formula  space group  functional  calculated band gap [eV]  lab value
ReP2O7  R-3, No. 148  r²SCANh  3.17  -
CsPCl6  R-3m, No. 166  DFT-r2SCAN  1.63  -
ordered Cs0.5Rb0.5H  P4/mmm, No. 123  r²SCAN+rVV10  2.37  -
RbYCdO3  Cmcm  r²SCAN+rVV10  2.51  -
Na3In(PO4)2  C2/m, No. 12  DFT-HSE06  5.37  -
CrMoO3  R3c, No. 161  DFT-r2SCAN  0.86  -
RbSr2InBr6  P21/m, No. 11  DFT-HSE06  4.37  -
NiMn2F6  P-31m, No. 162  DFT-PBE  1.04  -
Sc2IrAl  Fm-3m  DFT-PBE  0.00  -
Ni6Ge2Si  P-62m  DFT-r2SCAN  0.00  -
LiIn2AlF6  Fm-3m, No. 225  DFT-HSE06  3.92  -
NaMgN  P4/nmm, No. 129  r²SCANh  2.04  -
zavaritskite (bismuthyl fluoride)  -  an optimally tuned hybrid with spin-orbit coupling  4.41  band gap = 3.4 eV
BaCl2F8  I422, No. 97  G0W0 with spin-orbit coupling  7.88  -
Cs3CoS3  P63/m, No. 176  DFT-r2SCAN  1.34  -
Na6BiH2Br  P63/mmc, No. 194  DFT-HSE06  2.20  -